Simulation summary

α-GeTe in R3m, (11-20) surface, 8.5 Å film by DFT-PBE -> mean distance to the nearest neighbour 2.800 Å, distance between the film's outermost nuclei 6.541 Å, shortest distance between two atoms 2.785 Å
tetragonal Bi2O2S (bismuth oxysulfide) in I4/mmm, (101) surface plane, 11.1 Å thick by DFT-PBE -> mean distance to the nearest neighbour 2.331 Å, distance between the film's outermost nuclei 9.784 Å, shortest distance between two atoms 2.170 Å